Rb2TeF7 (C2/c) by DFT (r2SCAN) => compression modulus 12 GPa
Y3RuAl3Si2 (P-62m) by DFT (r2SCAN) => compression modulus 100 GPa
sodalite-type Cd4Al6O12S by hybrid DFT (HSE06) => calculated smallest direct gap 4.41 eV, calculated E_g (with SOC) 4.35 eV
orthorhombic Sr3CaO4 (Cmmm), temperature: 300, grain: 20 by Boltzmann equation in PET-MAD, on a structure that the potential relaxed and DFT didn't => relative coherence contribution to the lattice thermal conductivity at 300 K (BTE, machine-learned potential) 5.00 %, four-phonon scattering rate normalized to the total rate for heat-carrying phonons at 300 K (BTE with MLP force constants) 10.0 %, cutoff MFP giving half of the total lattice thermal conductivity at 300 K by the BTE with a machine-learned force field 34.9 nm, a-axis lattice thermal conductivity at 300 K (BTE, machine-learned potential) 6.38 W/mK, κ_ph,b (300 K, MLIP + BTE) 6.72 W/mK, κ_L along c at 300 K (MLIP-BTE) 6.56 W/mK